Task: estimate the LAK on r2SCAN geometries result for an H atom (of a hydroxyl; nearest O at 0.978 and 2.03 Å; its O has Zn at 1.98 Å (which has 4 O), In at 2.31 Å (5 O), In at 2.49 Å (5 O)) at interstitial H (charge -1; as a hydroxyl; nearest metals Zn at 2.4 Å, In at 2.5 Å, Zn at 2.7 Å, In at 2.9 Å and In at 3.0 Å) in amorphous InGaZnO_x (In/Ga/Zn molar ratio 2/1/2) (remark: such values missed their lab check, which had only other elements; a learned potential made the glass; it may ionize in a larger cell; metals trap two of the electrons, and in HSE06 such forms are almost never as stable as charge +1).
Answer: ²H C_Q 0.263 MHz and EFG asymmetry parameter η 0.01

Task: estimate the HSE06 result for the (Zn_Si–Liᵢ) defect complex in diamond cubic Si [Fd-3m, cubic] (charge 0, spin 1/2, about C1 symmetry, nucleus: Si with 4 Si at 2.36 to 2.37 Å, 3.82 Å from the atom with the most spin) (remark: probably depends on the cell's size; the isotropic part lacks core polarization).
Answer: isotropic HFCC of ²⁹Si -10.5 MHz and A_dip(²⁹Si) (A∥ = A_iso + 2A_dip) -4.92 MHz

Q: What does binary-encounter-Bethe (BEB) theory on G0W0 levels//ωB97X-D3(BJ) give for gaseous n-C3F7I (name: heptafluoro-1-iodopropane) (remark: not checked against measurements)?
A: The total electron ionization cross section at 100 eV is 16.7 Å², the total electron ionization cross section at 200 eV is 14.8 Å², the total electron ionization cross section at 500 eV is 9.53 Å² and the total electron ionization cross section at 1000 eV is 6.02 Å².

Q: What does B3LYP-D4/C-PCM give for the second intermediate in the aqueous cleavage of the Si-O bond of SiF3-OHf(OH)3 (a cluster model of a silicate of Hf) by OH⁻ (3 further explicit waters, etchant at 1 mol/L, associative path; at this point: adduct)?
A: The Si–O_LG distance (LG: leaving group) is 1.683 angstrom.